DFT results

| crystal | case | method | remark | electric quadrupole interaction constant C_Q(⁶⁷Zn) [MHz] | EFG tensor asymmetry |
|---|---|---|---|---|---|
| amorphous In-Ga-Zn oxide (In:Ga:Zn = 2:1:3) | Zn atom (bonded to 4 O at 1.96 to 2.08 Å), defect-free, quenched sample 1 | r2SCAN meta-GGA | such values missed their lab check; a learned potential made the glass; the sign means little, as η is near 1 | 18.4 | 0.96 |